DFT results

Cd4BeTe5 (I-4) by r2SCAN shifted to the HSE06 gap + spin-orbit coupling -> theoretical offset of the absorption onset above the band gap 0.13 eV, optical absorption edge at 10 μm⁻¹ (direct transitions only) 2.97 eV, direct-transition absorption coefficient α(589 nm) 3.0 per μm, ideal solar cell efficiency for a 0.5 μm thick absorber with direct absorption only 24.7 %
Y<sub>2</sub>Sc<sub>3</sub> (I4/mmm, #139) by r2SCAN meta-GGA -> volume per atom 29 Å^3/atom
C10H10N4O6Zn (P21/c) by r2SCAN+rVV10 -> energy above the convex hull 236 meV per atom, E<sub>coh</sub> 4.90 eV per atom, ρ<sub>calc</sub> 2.08 g/cc
Y<sub>5</sub>In<sub>2</sub>O<sub>2</sub> (Imma, #74) by r2SCAN meta-GGA -> electron occupation of the 2p subshell per oxygen atom 4.9, band center ε_2p − E<sub>F</sub> of occupied O states -6.18 eV
ScAlCO (P6<sub>3</sub>mc, #186) by r2SCAN + spin-orbit coupling -> hole-band spin splitting 0.00 meV, spin-orbit-induced spin splitting in the conduction band 0.00 meV
Ni2B (C2/m) by r2SCAN meta-GGA (remark: metallic, and in good metals electrons carry most of the heat) -> carrier thermal conductivity at 300 K according to the Wiedemann–Franz law 86 W/(m·K), B/G 2.55, speed of longitudinal sound waves 6.93 km/s, speed of sound (transverse waves) 3.51 km/s, average sound speed v<sub>avg</sub> 3.94 km/s, T<sub>D</sub> 569 K, κ<sub>ph</sub>,min 1.8 W/(m·K)
Mn<sub>2</sub>CrO<sub>4</sub> (C2/c, #15) by r2SCAN+U -> shortest Mn–O bond length 1.91 Å, shortest Cr–O bond length 1.99 Å
C14 ZrV<sub>2</sub> by r2SCAN meta-GGA -> real permittivity ε′ at 633 nm -3.7, absorptive part ε<sub>2</sub> of the complex permittivity for 633 nm light 36
Y5Ta2O12 (C2/m) by r2SCAN meta-GGA -> shortest Ta–O bond length 1.95 Å, shortest Y–O bond length 2.26 Å
K<sub>2</sub>AuAsS<sub>4</sub> (P2<sub>1</sub>/m, #11) by r2SCAN+rVV10 -> theoretical minimum direct band gap with spin-orbit coupling 1.00 eV
Rb<sub>5</sub>SbO<sub>5</sub> (C2, #5) by r2SCAN meta-GGA -> C<sub>11</sub> 64.2 GPa, C<sub>12</sub> 30.3 GPa, C<sub>13</sub> 10.3 GPa, C<sub>22</sub> 38.7 GPa, C<sub>23</sub> 20.0 GPa, C<sub>33</sub> 43.3 GPa
TaSb (P4/nmm) by r2SCAN+rVV10 -> 450 nm reflectance 51 %, 550 nm reflectance 55 %, 633 nm reflectance 53 %, 650 nm reflectance 53 %
SrZnAs<sub>2</sub> (Pnma, #62) by r2SCAN meta-GGA -> interband ε<sub>2</sub> at 0.5 eV 8.2, interband ε<sub>2</sub> at 0.75 eV 7.5, interband ε<sub>2</sub> at 1 eV 7.2, interband ε<sub>2</sub> at 1.25 eV 7.0, interband ε<sub>2</sub> at 1.5 eV 6.2, interband ε<sub>2</sub> at 2 eV 5.1
ZrVGa (Pnma, #62) by r2SCAN meta-GGA -> DOS at the Fermi level 0.49 per eV per atom
Y4ScIn5 (P4/mmm) by r2SCAN meta-GGA -> unscreened intraband plasma energy 3.31 eV, minimum unscreened plasma energy over polarizations 2.63 eV, energy of the lowest plasmon mode 12.52 eV, plasmonic figure of merit −ε′/ε″ at 633 nm 0.13, total solar absorptance of an opaque surface 40 %, luminous transmittance of a 10 nm thick film 20 %
Nb<sub>2</sub>Ge (I4/mcm, #140) by r2SCAN meta-GGA -> 450 nm reflectance 53 %, 550 nm reflectance 54 %, 633 nm reflectance 58 %, 650 nm reflectance 58 %